Simulation summary

With DFT-r2SCAN, we obtain for NbIrPd in Cmcm a reflectivity (450 nm) of 60 %, a reflectivity (550 nm) of 55 %, a reflectivity (633 nm) of 56 % and a reflectivity (650 nm) of 56 %.
With DFT-r2SCAN, we obtain for Mn4CuGaC2 in P-6m2 a magnetic moment per atom of 0.0 μ_B/atom.
With DFT-r2SCAN, we obtain for MgPd5Zn4 in P4/mmm a Bader volume averaged over Mg sites of 5.5 Å³, a Bader volume averaged over Pd sites of 18.4 Å³ and a Bader volume averaged over Zn sites of 11.2 Å³.
Calculations on CaBiO2At in I4mm with DFT-r2SCAN yield a zz component of the At electric-field-gradient tensor in its principal axis system of 15.6 ×10²¹ V/m² and a ηQ(At) of 0.00.